{"compound": "ordered Sr0.5Ca1.5Sn(0 0 1)", "space_group": "Pmc2_1", "system": "terminated by Sr over Ca and, on the other side, terminated by Ca over Ca and Sn", "method": "r²SCAN", "averaged surface energy E_surf [J m⁻²]": 0.65, "mean direction-averaged surface stress (tensile positive) [N/m]": 0.7}
{"compound": "V5Si(1 1 0)", "space_group": "Cmmm", "system": "terminated by Si over V and, on the other side, terminated by V over V and V", "method": "r²SCAN", "averaged surface energy E_surf [J m⁻²]": 2.78, "mean direction-averaged surface stress (tensile positive) [N/m]": 2.0}